SiH$_{2}$Cl$_{2}$* → SiH$_{2}$Cl* + Cl* on W-precovered, Si-terminated tetragonal WSi$_{2}$(112) (18.5 W/nm²), 1.24 nm² surface supercell
functional: harmonic transition-state theory on optB88-vdW//rev-vdW-DF2
remark: the same calculation in rev-vdW-DF2 missed its lab check on clean surfaces' barriers; the surface itself rearranges; an adsorbed state may be short-lived; it may split as it lands; the layer is metastable; only an estimate, as no saddle converged; further bonds break past the saddle
log10 of the forward rate constant in s⁻¹ (200 °C): 12.1
log10 of the forward rate constant in s⁻¹ (300 °C): 12.2
log10 of the forward rate constant in s⁻¹ (400 °C): 12.3

α-diarsenic tritelluride, Pb substitutional on As ($\mathrm{Pb_{As}}$), at the 4i position with 3 Te nearest neighbours at 2.67 Å on average
functional: DD-RSH-CAM
remark: not converged with the cell's size; spin-orbit coupling matters here, and is left out; a charge may not be stable; this method missed its lab check
transition level above valence band (+1/-1): 0.01 eV
transition level below conduction band (+1/-1): 0.59 eV

oxygen ingress at the Si/Ti-terminated (210) face of TiSi, axes b < c < a, the most weakly bound atom of an adsorbed layer of 10.3 O atoms/nm² (10 per cell), with the others left on the surface, from its most stable site on the surface to that up to 2.15 Å deep
functional: BEEF-vdW + harmonic transition-state theory on rescaled rev-vdW-DF2 geometries and vibrations
remark: not checked against measurements
log10 of the rate constant in s⁻¹ (200 °C): 6.2
log10 of the rate constant in s⁻¹ (300 °C): 7.4
log10 of the rate constant in s⁻¹ (400 °C): 8.3

amorphous Ga-Zn-O with Ga:Zn = 1:1, O atom (neighbours Ga at 1.90 Å (which has 4 O), Zn at 1.99 Å (4 O), Zn at 2.15 Å (5 O), Zn at 2.21 Å (4 O); 2.55 Å from the defect) at an O vacancy (charge 0; the missing O was bonded to 2 Ga and 1 Zn; nearest metals Zn at 1.5 Å, Ga at 1.6 Å, Ga at 2.5 Å, Zn at 3.0 Å and Ga at 3.3 Å)
functional: HSE06 ΔSCF on r²SCAN geometries
remark: not checked against measurements; a learned potential made the glass
core-level O 1s binding-energy shift (relative to its element's mean in the defect-free film): 0.09 eV

bare β-Si3N4(10-10), surface Si atom (bonded to 3 N, and to N of the adsorbate; 0.2 Å above the adsorbate-free surface's top heavy atom) beside intact adsorbed NH3, coverage 0.76 per nm²
functional: r²SCAN+rVV10
shortest bond length Si-N: 1.66 Å
longest bond length Si-N: 1.68 Å
bond length Si-N (to the adsorbate): 1.90 Å

XeF$_{2}$/Si(111):Cl, with each top-layer Si bonded to a single Cl, coverage 0.87 per nm², reacted: split into Xe (unbound) and 2 × F (on Si), 2 Xe-F bonds opened
functional: RPBE-D3//r²SCAN+rVV10
remark: not checked against measurements; other products may be lower
reactive adsorption energy from the gas (negative if exothermic): -4.16 eV

C (space group Fd-3m), O on C's site, net spin 1 μB at charge -1 and 0 μB at charge -2
functional: HISS
remark: such values missed their lab check
relaxation energy (charge -1, from the geometry of charge -2): 0.22 eV
Huang Rhys factor (charge -1, from the geometry of charge -2): 3.2
effective phonon energy (charge -1, along the -1/-2 configuration coordinate): 67 meV
relaxation energy (charge -2, from the geometry of charge -1): 0.23 eV
Huang Rhys factor (charge -2, from the geometry of charge -1): 3.6
effective phonon energy (charge -2, along the -1/-2 configuration coordinate): 65 meV

m-hafnium(IV) oxide, defect pair of a Ti substitutional on Hf and a vacancy on the O sublattice ($\mathrm{Ti_{Hf}}$–$\mathrm{V_{O}}$), O site in a shell of 3 Hf, mean radius 2.08 Å, charge states 0 and -1 with net moments of 2 μB and 1 μB respectively, the -1 state being metastable
functional: HISS
remark: the host also self-traps holes; such values missed their lab check
emission width at 0 K (hole capture at charge -1): 0.50 eV

clean C54 TiSi$_{2}$(001) surface, surface Ti atom (bonded to 8 Si, and to 5 C of the adsorbate; 0.4 Å above the adsorbate-free surface's top heavy atom) beside intact adsorbed HfCp(NMe2)3, coverage = 0.64/nm2
functional: r²SCAN on r²SCAN+rVV10 geometries
remark: the thin slab distorts; the surface is metastable, as it has a lower form; partly dissociated, with a bond stretched by over 18%; at best metastable, as a reacted form is lower
Bader charge of Ti (ground state): 1.38 e
Bader charge of Ti (with the core hole, counting its charge): 0.98 e

clean GaAs(110), strained by +1.5% in its plane, reaction AsH3(g) → AsH2* + H* (dissociative adsorption; AsH2 goes to the Ga atom and H to the As atom) at two bonded surface atoms (bare Ga and bare As), 1.39 nm² cell
functional: r²SCAN+rVV10
length of the new As-Ga bond in the product: 2.43 Å
length of the new H-As bond in the product: 1.51 Å

amorphous In-Ga-Zn oxide (In:Ga:Zn = 1:3:6), O atom (bonded to 1 In, 1 Ga and 2 Zn; 3.36 Å from the defect) at interstitial H (charge -1; as a hydroxyl; nearest metals Zn at 2.3 Å, Zn at 2.4 Å, Ga at 2.6 Å, Zn at 2.6 Å and In at 3.0 Å)
functional: LAK on r²SCAN geometries
remark: such values missed their lab check; a learned potential made the glass; metals trap two of the electrons, and in HSE06 such forms are almost never as stable as charge +1; includes a lasting rearrangement of the glass
quadrupole coupling C_Q of ¹⁷O: 2.19 MHz

pristine anatase TiO$_{2}$(101), surface Ti atom (bonded to 5 O, and to F of the adsorbate; 0.6 Å below the adsorbate-free surface's top heavy atom) beside reacted SiF4 (split into F3Si (on O and Ti) and F (on Ti)), coverage = 0.86/nm2
functional: r²SCAN ΔSCF on r²SCAN+rVV10 geometries
remark: its lab check passed, but had no case like this; other products may be lower; less sure for a transition metal in a compound
initial-state part of the Ti 2p3/2 shift (relative to the substrate's own line): 0.21 eV

wurtzite GaN (space group P63mc), Be on Ga's site next to Ca on Ga's site, charge -1, spin 1/2, about C1 symmetry, nucleus: Ga with 4 N at 1.92 to 1.96 Å, 1.96 Å from the atom with the most spin
functional: r²SCAN on HSE06 geometries
net spin on the atom (in its Voronoi cell): -0.008 electrons

zinc cluster (n = 3) on a bare TaC(100) substrate, most stable structure located, not reacted with the substrate
functional: RPBE
remark: the same calculation in r2SCAN+rVV10 missed its lab check
binding energy per atom against isolated adatoms (positive if bound): 0.21 eV
energy to detach one atom as an isolated adatom: 0.29 eV
energy per atom relative to the bulk metal: 0.43 eV
binding energy per atom against free atoms (positive if bound): 0.31 eV

acetylacetone (enol) adsorbed on α-cristobalite SiO2(101) with 4.9 OCH3 per nm², associative (non-dissociative) adsorption at 0.61 nm⁻²
functional: r²SCAN+rVV10
remark: distant slab atoms move, so it may depend on the cell's size
deformation energy of the surface: 0.07 eV
deformation energy of the adsorbate: 0.01 eV
interaction energy of the deformed adsorbate and surface: -0.56 eV
nonlocal dispersion term of the adsorption energy: -0.32 eV

amorphous Nb2O5, reaction Nb-O + CH3OH → Nb-OCH3 + H-O of one molecule with one Nb-O bond, at one 3.39 Å bond picked for a low transition state, with the attacked Nb bonded to 5 O, and the leaving O to 2 Nb at angles of 113° and 134° to the bond
functional: r²SCAN on r²SCAN+rVV10 geometries
remark: not checked against measurements; a learned potential made the glass; other bonds change too; the search is unsure in glasses with a metal; counted from a lower form of the glass
energy of the molecule beside the bond before it reacts (relative to the free gas and the empty glass): -0.27 eV